Computed values

monoclinic ZnRbPO₄ [P2₁, no. 4]
functional: r2SCAN meta-GGA
maximum longitudinal piezoelectric stress coefficient: 0.43 C/m²
piezoelectric coefficient d_33 maximized over crystal orientation: 5.0 pC/N
maximum shear piezoelectric coefficient d: 7.2 pC/N
absolute value of the hydrostatic piezoelectric charge coefficient: 4.3 pC/N
highest longitudinal piezoelectric coefficient g: 57.7 mV m/N
largest squared electromechanical coupling coefficient for thickness vibration: 2.3 %

rhombohedral magnesium chromium tin selenide (MgCr₂SnSe₆) [R3, no. 146]
functional: r2SCAN and HSE06
maximum longitudinal piezoelectric stress coefficient: 0.34 C/m²
piezoelectric coefficient d_33 maximized over crystal orientation: 4.3 pC/N
maximum shear piezoelectric coefficient d: 5.8 pC/N
absolute value of the hydrostatic piezoelectric charge coefficient: 1.6 pC/N
highest longitudinal piezoelectric coefficient g: 25.3 mV m/N
largest squared electromechanical coupling coefficient for thickness vibration: 0.6 %